First-principles data

According to MACE-MPA-0 (machine-learned potential), tetragonal RhBi4 in P4/nbm, no. 125 has a G_Hill of 14.66 GPa, an E_Hill of 40.45 GPa, a second-order elastic constant C11 of 109.3 GPa, a second-order elastic constant C12 of 50.61 GPa, a second-order elastic constant C13 of 35.95 GPa and a second-order elastic constant C33 of 64.84 GPa.
At the PET-OMat-S (machine-learned potential) level, orthorhombic HfV2Ta6C6 in Immm, no. 71 shows a G_Hill of 110.5 GPa, an E_Hill of 286.2 GPa, a highest zone-center phonon frequency of the computed cell of 761.6 cm^-1, a HfTa2C2–VTa2C2 mixing energy (Immm endmembers as reference) of 34.56 meV/atom, a Poisson's ratio (Hill) of 0.295 and a polycrystalline longitudinal elastic wave velocity vl of 5.510 km s⁻¹.
At the PET-OMat-S (machine-learned potential) level, tetragonal LaSc5Rh4 in P4/mmm, no. 123 shows a G_Hill of 42.47 GPa, an E_Hill of 108.3 GPa, a second-order elastic constant C11 of 168.5 GPa, a second-order elastic constant C12 of 60.52 GPa, a second-order elastic constant C13 of 49.45 GPa and a second-order elastic constant C33 of 96.00 GPa.
At the PET-OMat-S (machine-learned potential) level, Zr6C3N in C2 shows a G_Hill of 107.3 GPa, an E_Hill of 262.2 GPa, a highest zone-center phonon frequency of the computed cell of 565.5 cm^-1, a Zr3N2–Zr3C2 mixing energy (Immm endmembers as reference) of -16.61 meV/atom, a Poisson's ratio (Hill) of 0.222 and a polycrystalline longitudinal elastic wave velocity vl of 6.840 km s⁻¹.
At the DFT (PBEsol) level, hexagonal Cs6AgAuO2 in P-6m2, no. 187 shows a G_Hill of 3.57 GPa, an E_Hill of 9.51 GPa, a highest zone-center phonon frequency of the computed cell of 321.2 cm^-1, a Cs3AuO–Cs3AgO mixing energy (P63/mmc endmembers as reference) of 1.212 meV/atom and a Poisson's ratio (Hill) of 0.331.
At the PET-MAD-S 1.6+D3(BJ) (machine-learned potential) level, orthorhombic In3Al2As3Sb2 in Imm2, no. 44 shows a G_Hill of 26.68 GPa, an E_Hill of 69.10 GPa, a Poisson's ratio (Hill) of 0.295, a Vickers hardness (empirical model) of 4.028 GPa, a polycrystalline longitudinal elastic wave velocity vl of 4.239 km s⁻¹ and a transverse sound velocity vt of the polycrystalline aggregate of 2.286 km s⁻¹.
At the PET-OMat-S (machine-learned potential) level, Si7C4Ge3 in R3 shows a G_Hill of 95.97 GPa, an E_Hill of 229.5 GPa, a second-order elastic constant C11 of 265.9 GPa, a second-order elastic constant C12 of 58.97 GPa, a second-order elastic constant C13 of 46.68 GPa and a second-order elastic constant C33 of 295.6 GPa.
According to MACE-MPA-0 (machine-learned potential), orthorhombic TaTi5WCo5 in Imm2, no. 44 has a G_Hill of 54.38 GPa, an E_Hill of 148.6 GPa, a highest zone-center phonon frequency of the computed cell of 288.1 cm^-1, a Ti6WCo5–Ta6WCo5 mixing energy (Immm endmembers as reference) of 1.685 meV/atom, a Poisson's ratio (Hill) of 0.366 and a polycrystalline longitudinal elastic wave velocity vl of 5.364 km s⁻¹.
At the MACE-MPA-0 (machine-learned potential) level, VNiGa in P-6m2 shows a G_Hill of 58.09 GPa, an E_Hill of 154.5 GPa, a second-order elastic constant C11 of 271.1 GPa, a second-order elastic constant C12 of 147.4 GPa, a second-order elastic constant C13 of 81.36 GPa and a second-order elastic constant C33 of 222.2 GPa.
According to MACE-MPA-0+D3(BJ) (machine-learned potential), monoclinic KHfO3 in C2/m, no. 12 has a G_Hill of 45.51 GPa, an E_Hill of 118.6 GPa, a Poisson's ratio (Hill) of 0.303, a polycrystalline longitudinal elastic wave velocity vl of 5.110 km s⁻¹, a transverse sound velocity vt of the polycrystalline aggregate of 2.718 km s⁻¹ and an elastic-constant Debye temperature TD of 372.4 K.
According to MACE-MPA-0 (machine-learned potential), Ba2CdSb2 in Cmc21 has a G_Hill of 12.62 GPa, an E_Hill of 32.71 GPa, a Poisson's ratio (Hill) of 0.296, a polycrystalline longitudinal elastic wave velocity vl of 2.854 km s⁻¹, a transverse sound velocity vt of the polycrystalline aggregate of 1.537 km s⁻¹ and an elastic-constant Debye temperature TD of 150.4 K.
At the PET-OMAD-S (machine-learned potential) level, rhombohedral Ba6Mo3WO18 in R3, no. 146 shows a G_Hill of 27.76 GPa, an E_Hill of 74.06 GPa, a highest zone-center phonon frequency of the computed cell of 831.5 cm^-1, a Ba3W2O9–Ba3Mo2O9 mixing energy (R-3c endmembers as reference) of -0.500 meV/atom, a Poisson's ratio (Hill) of 0.334 and a polycrystalline longitudinal elastic wave velocity vl of 4.141 km s⁻¹.
According to SevenNet-l3i5 (machine-learned potential), tetragonal Zr2AgAl2 in P4/mbm, no. 127 (remark: doubtful: it relaxed to a cell whose proportions differ from the given one's by over 8%) has a G_Hill of 41.63 GPa, an E_Hill of 108.7 GPa, a second-order elastic constant C11 of 136.2 GPa, a second-order elastic constant C12 of 69.06 GPa, a second-order elastic constant C13 of 77.42 GPa and a second-order elastic constant C33 of 120.2 GPa.
According to DFT (PBEsol), CsRbLi2Mo2O8 in P3 has a G_Hill of 10.21 GPa, an E_Hill of 26.84 GPa, a highest zone-center phonon frequency of the computed cell of 921.1 cm^-1, a RbLiMoO4–CsLiMoO4 mixing energy (P63 endmembers as reference) of 0.964 meV/atom, a Poisson's ratio (Hill) of 0.314 and a polycrystalline longitudinal elastic wave velocity vl of 3.264 km s⁻¹.
According to MACE-MPA-0+D3(BJ) (machine-learned potential), Zr3S2Se4 in P3m1 has a G_Hill of 22.65 GPa, an E_Hill of 55.84 GPa, a second-order elastic constant C11 of 119.7 GPa, a second-order elastic constant C12 of 20.21 GPa, a second-order elastic constant C13 of 7.96 GPa and a second-order elastic constant C33 of 42.74 GPa.
According to SevenNet-0 (machine-learned potential), orthorhombic Fe3Ga2SiGe3 in Cmcm, no. 63 has a G_Hill of 25.87 GPa, an E_Hill of 72.15 GPa, a highest zone-center phonon frequency of the computed cell of 370.2 cm^-1, a Fe3Ga2Si4–Fe3Ga2Ge4 mixing energy (Cmcm endmembers as reference) of -8.369 meV/atom, a Poisson's ratio (Hill) of 0.394 and a polycrystalline longitudinal elastic wave velocity vl of 4.489 km s⁻¹.